First-principles data

Crystal, Symmetry, System, Method, Calculated band gap [eV]
LiZnGe, F-43m, -, HSE, 0.0
HfTa2C3, Immm, -, HSE, 0.0
CdMg3SeTe3, R3m, at 2 GPa, HSE, 2.3
CsPdBr3, C2/m, "+4.5% biaxial strain in the (100) plane, other dimensions held", HSE, 2.7
Y2ZnPd3, R-3m, -, HISS, 0.0
Ti2WPd3Ge3, Amm2, -, HSE03, 0.0
Hf2PdN, R-3m, -, HSE12+SOC, 0.0
Cs2LaBiSe4, P2/m, -, r²SCAN, 2.0